DFT results

Q: What does rev-vdW-DF2 give for the band of the Zn-O stretch of OH2 bonded to Zn (mixed with the antisymmetric Zn-O stretch of OH bonded to three Zn; 4 modes per cell) on hydroxylated wz-ZnO(10-10) (surface densities in nm⁻²: terminal OH 3.0, bridging OH 3.0, H2O 3.0) (in-plane cell area of 1.3 nm²) (remark: such values missed their lab check in r2SCAN+rVV10)?
A: The mean harmonic wavenumber weighted by IR intensity is 374 cm⁻¹.

Task: estimate the r2SCAN+rVV10//rev-vdW-DF2 result for HCOOH on the methylcyclopentadienyl-modified Ir(211) slab (initial MeCp surface density 1.6 per nm²) (in-plane cell area 1.82 nm²) (remark: the same calculation in rev-vdW-DF2 missed its lab check on clean surfaces).
Answer: ΔE_ads (negative for stable adsorption) -1.32 eV

Q: What does r2SCAN ΔSCF on r2SCAN+rVV10 geometries give for an O atom (in C10H14IrO4; bonded to C and Ir; O-C 1.28 Å, O-Ir 1.99 Å; one of 2 alike) of the adsorbed product of the step O-H* + Ir(acac)3 → O-Ir(acac)2* + Hacac on hydroxylated α-Al2O3(0001), with 15.3 bridging OH per nm² (coverage 0.73 per nm²) (remark: not checked against measurements; the product may have lower forms)?
A: The core-level O 1s binding-energy shift (relative to O bonded to C and Ir in gaseous Ir(acac)3) is -0.75 eV and the initial-state part of the O 1s shift (relative to O bonded to C and Ir in gaseous Ir(acac)3) is -0.04 eV.

Q: What does LAK on r2SCAN geometries give for InSb (space group F-43m) doped with 4.5×10²⁰ cm⁻³ Cd occupying 3.12% of the In sublattice (periodic doping, neutral charge state, lattice vectors held at pristine r2SCAN+rVV10 values, SOC off) (remark: not checked against measurements)?
A: The rms hole–impurity matrix element times supercell volume at momentum transfer 0.48 Å⁻¹, 0.25 eV from the band edge is 54 eV Å³.